Simulation summary

HfO2 with the tetragonal P42/nmc structure, in-plane lattice fixed to the polar phase's (101) plane at +2% biaxial strain, most stable orientation of this phase / DFT-PBEsol (remark: not checked against measurements; the tetragonal cell is distorted, and is tetragonal only on average) / shortest edge of the pseudocubic cell 5.039 Å / middle edge of the pseudocubic cell 5.118 Å / longest edge of the pseudocubic cell 5.171 Å
tetragonal ZrO2:Ce (P42/nmc, Ce at 6.25% of cations), Zr30Ce2O64 SQS supercell, one configuration, matched to the polar phase's (001) plane at -1% biaxial strain, own lowest-energy orientation / DFT (LDA) (remark: not checked against measurements) / shortest edge of the pseudocubic cell 4.993 Å / middle edge of the pseudocubic cell 5.064 Å / longest edge of the pseudocubic cell 5.177 Å
Si-substituted Pbca ZrO2 (antipolar orthorhombic), Si/(all cations) = 6.25%, Zr30Si2O64 SQS supercell, one configuration, matched to the polar phase's (111) plane at -3% biaxial strain, own lowest-energy orientation / r2SCAN+rVV10 (remark: not checked against measurements) / shortest edge of the pseudocubic cell 4.980 Å / middle edge of the pseudocubic cell 5.037 Å / longest edge of the pseudocubic cell 5.190 Å
tetragonal HfO2 (P42/nmc) with Zr on 25% of cation sites in a layer-by-layer filling of adjacent cation planes normal to the polar phase's c axis, fully relaxed Hf24Zr8O64 supercell / r2SCAN+rVV10 / shortest edge of the pseudocubic cell 5.055 Å / middle edge of the pseudocubic cell 5.055 Å / longest edge of the pseudocubic cell 5.184 Å
Ge-doped m-Hf0.5Zr0.5O2 (P21/c), 6.25 cat% Ge, Hf15Zr15Ge2O64 SQS supercell, one configuration, matched to the polar phase's (111) plane at +3% biaxial strain, own lowest-energy orientation / DFT-r2SCAN (remark: not checked against measurements) / shortest edge of the pseudocubic cell 4.989 Å / middle edge of the pseudocubic cell 5.201 Å / longest edge of the pseudocubic cell 5.308 Å
Pca2₁ ZrO2 with 3.12% Ca on cation sites, compensated by vacancies on 1.56% of O sites, Zr31CaO63 SQS supercell, one configuration, matched to the polar phase's (001) plane at +2% biaxial strain, own lowest-energy orientation / DFT-r2SCAN (remark: not checked against measurements) / shortest edge of the pseudocubic cell 5.022 Å / middle edge of the pseudocubic cell 5.177 Å / longest edge of the pseudocubic cell 5.394 Å
ZrO2:Nd (6.25 cat%) in the monoclinic P21/c phase with compensating V_O on 1.56% of sites, Zr30Nd2O63 SQS supercell, one configuration, matched to the polar phase's (001) plane at +2% biaxial strain, own lowest-energy orientation / r2SCAN+rVV10 (remark: not checked against measurements) / shortest edge of the pseudocubic cell 5.182 Å / middle edge of the pseudocubic cell 5.185 Å / longest edge of the pseudocubic cell 5.401 Å
monoclinic (P21/c) HfO2 with Sn on 6.25% of the cation sites, clamped to the polar phase's (001) plane at +2% biaxial strain, in its own lowest orientation, one quasi-random Hf30Sn2O64 cell / DFT (LDA) (remark: not checked against measurements) / shortest edge of the pseudocubic cell 5.071 Å / middle edge of the pseudocubic cell 5.077 Å / longest edge of the pseudocubic cell 5.290 Å
tetragonal polymorph of HfO2 (P42/nmc) with 6.25% of its cation sites taken by Lu and 6.25% by Ta, relaxed lattice parameters and positions (zero stress), one Hf28Lu2Ta2O64 SQS, no configurational averaging / DFT-PBEsol (remark: not checked against measurements; the tetragonal cell is distorted, and is tetragonal only on average) / shortest edge of the pseudocubic cell 5.062 Å / middle edge of the pseudocubic cell 5.064 Å / longest edge of the pseudocubic cell 5.175 Å
monoclinic (P21/c) Hf0.5Zr0.5O2 with Gd on 12.5% of the cation sites, Si on 6.25% of the cation sites and compensating vacancies on 3.12% of the O sites, stress-free, one quasi-random Hf13Zr13Gd4Si2O62 cell / DFT-PBEsol (remark: not checked against measurements) / shortest edge of the pseudocubic cell 5.207 Å / middle edge of the pseudocubic cell 5.218 Å / longest edge of the pseudocubic cell 5.294 Å
dual cation-doped m-Hf0.5Zr0.5O2 (P21/c) with Y on 6.25% and Ga on 6.25% of cation sites and charge-compensating vacancies on 3.12% of O sites, relaxed lattice parameters and positions (zero stress), one Hf14Zr14Y2Ga2O62 SQS, no configurational averaging / DFT-HSE06 (remark: not checked against measurements) / shortest edge of the pseudocubic cell 5.153 Å / middle edge of the pseudocubic cell 5.177 Å / longest edge of the pseudocubic cell 5.316 Å
Pca2₁ HfO2 with 6.25% Al on cation sites, compensated by vacancies on 1.56% of O sites, Hf30Al2O63 SQS supercell, one configuration, matched to the polar phase's (001) plane at -1% biaxial strain, own lowest-energy orientation / r2SCAN+rVV10 (remark: not checked against measurements) / shortest edge of the pseudocubic cell 4.948 Å / middle edge of the pseudocubic cell 5.062 Å / longest edge of the pseudocubic cell 5.171 Å
tetragonal (P42/nmc) HfO2 with Al on 12.5% of the cation sites and compensating vacancies on 3.12% of the O sites, with the dopants filling adjacent cation planes in turn, normal to the polar phase's a axis, fully relaxed Hf28Al4O62 supercell / DFT-PBEsol (remark: not checked against measurements; the tetragonal cell is distorted, and is tetragonal only on average) / shortest edge of the pseudocubic cell 5.009 Å / middle edge of the pseudocubic cell 5.057 Å / longest edge of the pseudocubic cell 5.127 Å
Pbca-phase HfO2:W (W on 6.25% of cation sites) with compensating cation vacancies on 3.12% of cation sites, relaxed lattice parameters and positions (zero stress), one Hf29W2O64 SQS, no configurational averaging / DFT (LDA) (remark: not checked against measurements) / shortest edge of the pseudocubic cell 4.931 Å / middle edge of the pseudocubic cell 4.991 Å / longest edge of the pseudocubic cell 5.165 Å
tetragonal P42/nmc phase of ZrO2 with Y (12.5% of cation sites) and Ce (6.25% of cation sites), charge-balanced by vacancies on 3.12% of the O sublattice, relaxed lattice parameters and positions (zero stress), one Zr26Y4Ce2O62 SQS, no configurational averaging / r2SCAN+rVV10 / shortest edge of the pseudocubic cell 5.141 Å / middle edge of the pseudocubic cell 5.158 Å / longest edge of the pseudocubic cell 5.180 Å
Gd-Ta co-doped m-Hf0.5Zr0.5O2 (P21/c), 6.25 cat% Gd and 6.25 cat% Ta, relaxed lattice parameters and positions (zero stress), one Hf14Zr14Gd2Ta2O64 SQS, no configurational averaging / DFT-PBEsol (remark: not checked against measurements) / shortest edge of the pseudocubic cell 5.127 Å / middle edge of the pseudocubic cell 5.207 Å / longest edge of the pseudocubic cell 5.294 Å
vacancy-compensated antipolar Pbca-Hf0.5Zr0.5O2 (3.12 cation% La, 3.12 cation% Ga, 1.56% of O sites vacant), relaxed lattice parameters and positions (zero stress), one Hf15Zr15LaGaO63 SQS, no configurational averaging / DFT-r2SCAN (remark: not checked against measurements) / shortest edge of the pseudocubic cell 5.029 Å / middle edge of the pseudocubic cell 5.093 Å / longest edge of the pseudocubic cell 5.249 Å
C-doped m-ZrO2 (P21/c), 3.12 cat% C, relaxed lattice parameters and positions (zero stress), one Zr31CO64 SQS, no configurational averaging / DFT-PBEsol (remark: not checked against measurements) / shortest edge of the pseudocubic cell 5.148 Å / middle edge of the pseudocubic cell 5.189 Å / longest edge of the pseudocubic cell 5.314 Å
antipolar orthorhombic (Pbca) Hf0.5Zr0.5O2 with Y on 12.5% of the cation sites and Nb on 12.5% of the cation sites, stress-free, one quasi-random Hf12Zr12Y4Nb4O64 cell / r2SCAN+rVV10 (remark: not checked against measurements) / shortest edge of the pseudocubic cell 5.028 Å / middle edge of the pseudocubic cell 5.087 Å / longest edge of the pseudocubic cell 5.248 Å
P21/c monoclinic HfO2 with cation-site Y (3.12%) and anion-site F (1.56%), relaxed lattice parameters and positions (zero stress), one Hf31YO63F SQS, no configurational averaging / DFT (LDA) (remark: not checked against measurements) / shortest edge of the pseudocubic cell 5.062 Å / middle edge of the pseudocubic cell 5.147 Å / longest edge of the pseudocubic cell 5.226 Å
Hf0.5Zr0.5O2:Sr (3.12 cat%) in the monoclinic P21/c phase with compensating V_O on 1.56% of sites, relaxed lattice parameters and positions (zero stress), one Zr16Hf15SrO63 SQS, no configurational averaging / DFT-HSE06 (remark: not checked against measurements) / shortest edge of the pseudocubic cell 5.150 Å / middle edge of the pseudocubic cell 5.201 Å / longest edge of the pseudocubic cell 5.324 Å
tetragonal polymorph of HfO2 (P42/nmc) with 12.5% of its cation sites taken by Gd and 12.5% by Nb, relaxed lattice parameters and positions (zero stress), one Hf24Gd4Nb4O64 SQS, no configurational averaging / r2SCAN+rVV10 (remark: not checked against measurements) / shortest edge of the pseudocubic cell 5.096 Å / middle edge of the pseudocubic cell 5.111 Å / longest edge of the pseudocubic cell 5.184 Å
polar orthorhombic (Pca21) HfO2 with Mg on 3.12% of the cation sites and compensating vacancies on 1.56% of the O sites, clamped to the polar phase's (001) plane at 0% biaxial strain, in its own lowest orientation, one quasi-random Hf31MgO63 cell / DFT (LDA) (remark: not checked against measurements) / shortest edge of the pseudocubic cell 4.975 Å / middle edge of the pseudocubic cell 5.008 Å / longest edge of the pseudocubic cell 5.174 Å
tetragonal polymorph of HfO2 (P42/nmc) with 9.38% of its cation sites taken by Y and 9.38% by P, relaxed lattice parameters and positions (zero stress), one Hf26Y3P3O64 SQS, no configurational averaging / DFT (LDA) (remark: not checked against measurements; the tetragonal cell is distorted, and is tetragonal only on average) / shortest edge of the pseudocubic cell 5.027 Å / middle edge of the pseudocubic cell 5.060 Å / longest edge of the pseudocubic cell 5.105 Å